Simulation summary

With r2SCAN+rVV10, we obtain for polar orthorhombic (Pca21) ZrO2 with Ti on 6.25% of the cation sites ((001) film at -2% biaxial strain, one quasi-random Zr30Ti2O64 cell, uniform polarization reversal with the polar and spacer layers swapping roles) a mean displacement of the anion sublattice relative to the cation sublattice of 0.611 Å and a Z* of an anion averaged over its travel of -2.05 e. With LAK + defect scattering theory, we obtain for off-center substitutional O at the Si site in Si2 Ti1 (space group Cmcm, orthorhombic) (the 4c Si site whose nearest neighbor is Si at 2.51 Å) (remark: not checked against measurements) a Δρ_0,avg/c in the dilute limit of 72.5 μΩ cm per at.%. With scalar-relativistic r2SCAN, we obtain for an isolated pair of neutral K and W atoms (lowest electronic state found, head-on collision, by centre-of-mass energy) (remark: not checked against measurements) a classical turning point at 300 eV of 0.841 Å, a classical turning point at 1000 eV of 0.606 Å and a classical turning point at 3000 eV of 0.4298 Å. With a collision-limit estimate on CCSD(T)//PBE0-D3(BJ), we obtain for the gas-phase reaction MoF6 → MoF5 + F (remark: not checked against measurements) a log₁₀ of the upper-bound high-pressure-limit rate coefficient in s⁻¹ at 200 °C of -19.9, a log₁₀ of the upper-bound high-pressure-limit rate coefficient in s⁻¹ at 300 °C of -13.2 and a log₁₀ of the upper-bound high-pressure-limit rate coefficient in s⁻¹ at 400 °C of -8.5. With transition-state theory on optB88-vdW//r2SCAN+rVV10, we obtain for the reaction Ru(EtCp)(NC4H4) → Ru(EtCp)* + NC4H4* (Ru(EtCp)(NC4H4) = (ethylcyclopentadienyl)(pyrrolyl)ruthenium) at a full inhibitor layer of acetic acid (bound by AcOH → C2H3O2* + ½ H2; 7.6 per nm²), less one molecule per cell, on pristine Ru(0001) (1.57 nm² cell, gas at 10 Pa) (remark: not checked against measurements; a surface atom is drawn up, over an unknown barrier; an inhibitor lifts off the surface, over an unknown barrier; from a constrained structure, not a true saddle; includes a rearrangement of the surface; the final products' energy is unknown; the inhibitors move aside, over an unknown barrier; with estimated vibrations) a log10 of the site-normalized net reaction rate in s⁻¹ at 150 °C, with competing channels neglected of -76.1, a log10 of the site-normalized net reaction rate in s⁻¹ at 250 °C, with competing channels neglected of -61.8 and a log10 of the site-normalized net reaction rate in s⁻¹ at 350 °C, with competing channels neglected of -52.0. With HSE06 ΔSCF, we obtain for an O atom (bonded to 3 Hf at 2.07 to 2.31 Å and 1 Ti at 2.67 Å; bonded to the added Ti; 1.6 Å into the amorphous HfO2 from the interface) at Ti on Hf's site (charge -4; spin moment 2 μB; at the interface) in a stack of amorphous SiO2 with an amorphous HfO2 overlayer (remark: atoms' shifts narrowly missed their lab check; one small model of the interface; the mean of any spin-split line; includes a wider rearrangement of the stack; atoms move off their sites) an O 1s binding energy shift relative to the average inside the defect-free amorphous HfO2 of -1.38 eV. Calculations on the aqueous cleavage of the Si-O bond of Si(CH3)-O at a corner of the cage Si4O6, whose other corners bear H (a cluster model of a low-k organosilicate) by HF with H3O⁺ (3 further explicit waters, etchant at 1 mol/L, its parts already together, associative path) with ωB97M-V/C-PCM//B3LYP-D4 (remark: this method missed its lab check) yield an activation free energy at 25 °C (largest rise from the reactants or any earlier minimum) of 92.8 kJ/mol and a per-bond log10 TST rate (rate in s⁻¹) for 1 M preassociated etchant at T = 25 °C of -3.5. Calculations on an In atom (bonded to 5 O and 1 H; to 5 O without the defect; 1.77 Å from the defect) at interstitial H (charge -1; as H on metal; nearest metals Zn at 1.6 Å, In at 1.8 Å, Ga at 2.5 Å, Zn at 3.0 Å and In at 3.2 Å) in amorphous phase of InGaZnO4 (270 K/ps quench) with LAK on r2SCAN geometries (remark: such values missed their lab check, which had only other elements; a learned potential made the glass; usually not the lowest form at this charge) yield a ¹¹⁵In NMR quadrupolar coupling parameter C_Q of -251 MHz. With r2SCAN+rVV10, we obtain for the reaction Zn(NH2)* + F* → Zn vacancy + ZnF(NH2)(g) at a top Zn atom (originally bonded to 4 F and 1 O) on fluorinated w-ZnO(10-10) (11.9 F/nm²) (1.34 nm² cell) (remark: not checked against measurements; the surface is metastable, as it has a lower form) an energy change on desorption of the etch product of 3.22 eV. With r2SCAN meta-GGA, we obtain for an O atom (bonded to 3 Ga; 3.63 Å from the defect) at interstitial H (charge -1; as a hydroxyl; nearest metals Ga at 2.4 Å, Ga at 2.5 Å, In at 2.6 Å, Ga at 2.7 Å and In at 2.9 Å) in a-In–Ga–Zn–O with cation ratio In:Ga:Zn = 1:4:1 (remark: not checked against measurements; a learned potential made the glass; metals trap two of the electrons, and in HSE06 such forms are almost never as stable as charge +1; includes a lasting rearrangement of the glass; without the cell's charged background, about 0.2 eV higher per unit of positive charge; with the core hole its sign may differ) an initial-state oxygen 1s core-electron binding energy minus its mean value in the film without defects of 0.01 eV and an initial-state oxygen 1s core-electron binding energy minus that of the same atom without the defect of -0.45 eV. With r2SCAN-D4//ωB97X-D3(BJ), we obtain for gaseous Ti(O)H (name: hydridooxotitanium) (remark: not checked against measurements) a vertical ionisation energy (VIE) of 7.97 eV, an adiabatic ionization energy of 7.57 eV, an EA (vertical) of 1.20 eV, an EA_ad of 1.29 eV and an anion vertical electron detachment energy (VEDE) of 1.31 eV. Calculations on the gas-phase reaction RhCp(chd) + NH3 → Rh(NH2)(chd) + CpH (chd: 1,3-cyclohexadiene) with ωB97M-V yield a magnitude of the imaginary vibrational frequency at the first-order saddle point of 1067 cm⁻¹, a N-H distance of the breaking bond at the TS of 1.471 Å, a Rh-C distance of the breaking bond at the TS of 3.135 Å, a d(C-H) of the forming bond in the transition state of 1.269 Å and a d(Rh-N) of the forming bond in the transition state of 2.062 Å. With r2SCAN with semicore states, we obtain for an O atom (bonded to 1 In and 3 Zn at 1.95 to 2.16 Å) in a-In–Ga–Zn–O with cation ratio In:Ga:Zn = 1:1:2 (defect-free, quenched sample 6) (remark: such values missed their lab check; a learned potential made the glass) a C_Q(¹⁷O) of -2.40 MHz. With HSE06 hybrid DFT, we obtain for orthorhombic CuS (space group Cmcm, orthorhombic) (r2SCAN structure, axes a < b < c) a ballistic conductance per unit area across the (111) plane of 0.410 ×10¹⁵ S/m². With rev-vdW-DF2//r2SCAN+rVV10, we obtain for the reaction [C2H3O2]* + Mo(PhEt)2 → [C2H3O2]Mo(PhEt)* + PhEt (Mo(PhEt)2 = bis(ethylbenzene)molybdenum) at a full inhibitor layer of acetic acid (bound by AcOH + NH2* → C2H3O2* + NH3; 4.3 per nm²) on amorphous Si3N4 with 4.3 NH2 and 4.3 NH per nm² (1.16 nm² cell) (remark: not checked against measurements; crowded by its periodic images; from a constrained structure, not a true saddle; its edge-sharing tetrahedra may be unusually reactive; one patch of a glass that a learned potential made; the slab has a lower form; the top may be a constrained point on the way into the layer) a barrier height measured from the adsorbed state of 2.35 eV. Calculations on the cleavage of the Ge–Si bond by aqueous HF2⁻ in the Ge(GeH3)(SiH3)(OH)-SiH3 cluster model of SiGe (3 further explicit waters, etchant at 1 mol/L, direct path with no adduct) with ωB97M-V/SMD//B3LYP-D4 (remark: this method missed its lab check; the change with temperature is unreliable; rough, as its top isn't a saddle; ωB97M-V's barriers for Ge and SiGe are far above those from measured etch rates) yield an activation free energy at 80 °C (largest rise from the reactants or any earlier minimum) of 153.6 kJ/mol and a log10 of the reaction rate per bond in 1/s from the Eyring equation at 80 °C with 1 M etchant of -9.8.